r2SCAN ΔSCF on r2SCAN+rVV10 geometries gives a Cl atom (bonded to 3 Ru of the surface; one of 3 alike) of the adsorbed product of the step TiCl2* → TiCl* + Cl* (earlier: TiCl4 dissociates at its bond to Cl, then the fragment gives Cl to the face) on bare Ru(0001) (coverage 0.99 per nm²) (remark: not checked against measurements; the product may have lower forms) a core-level Cl 2p3/2 binding-energy shift (relative to Cl bonded to Ti in gaseous TiCl4, after adding the adsorbate-free surface's work function) of -2.12 eV, an initial-state part of the Cl 2p3/2 shift (relative to Cl bonded to Ti in gaseous TiCl4, after adding the adsorbate-free surface's work function) of 0.70 eV and a final-state (screening) part of the Cl 2p3/2 shift (relative to Cl bonded to Ti in gaseous TiCl4, after adding the adsorbate-free surface's work function) of -2.82 eV.
HSE06 ΔSCF on r2SCAN+rVV10 geometries predicts that a Cl atom (bonded to Zr; accepting an H bond from O; one of 4 alike) of intact adsorbed ZrCl4 on α-cristobalite SiO2(101) with 4.9 Q³ silanols/nm² (surface concentration Γ = 0.61 nm⁻²) (remark: not checked against measurements) has a core-level Cl 2p3/2 binding-energy shift (relative to Cl bonded to Zr in gaseous ZrCl4) of -1.96 eV.
r2SCAN ΔSCF on r2SCAN+rVV10 geometries gives a Cl atom (bonded to Ta; Cl-Ta 2.33 Å) of intact adsorbed TaCl5 on Al2O3 (amorphous, 7.2 surface F per nm²) (surface concentration Γ = 0.90 nm⁻²) (remark: not checked against measurements; one small patch, and a learned potential made the glass; the surface is metastable, as it has a lower form; a bond of the surface opens) a core-level Cl 2p3/2 binding-energy shift (relative to Cl bonded to Ta in gaseous TaCl5, 2.27 Å from its heavy neighbour) of -1.49 eV, an initial-state part of the Cl 2p3/2 shift (relative to Cl bonded to Ta in gaseous TaCl5, 2.27 Å from its heavy neighbour) of -0.73 eV and a final-state (screening) part of the Cl 2p3/2 shift (relative to Cl bonded to Ta in gaseous TaCl5, 2.27 Å from its heavy neighbour) of -0.76 eV.
r2SCAN ΔSCF on r2SCAN+rVV10 geometries gives a Cl atom (bonded to Ti, and to In of the surface) of intact adsorbed TiCl4 on amorphous InGaZnO4 bearing 6.9 OH groups per square nanometer (surface concentration Γ = 0.86 nm⁻²) (remark: not checked against measurements; one small patch, and a learned potential made the glass; the surface is metastable, as it has a lower form; a bond of the surface opens) a core-level Cl 2p3/2 binding-energy shift (relative to Cl bonded to Ti in gaseous TiCl4) of -2.10 eV, an initial-state part of the Cl 2p3/2 shift (relative to Cl bonded to Ti in gaseous TiCl4) of -1.04 eV and a final-state (screening) part of the Cl 2p3/2 shift (relative to Cl bonded to Ti in gaseous TiCl4) of -1.06 eV.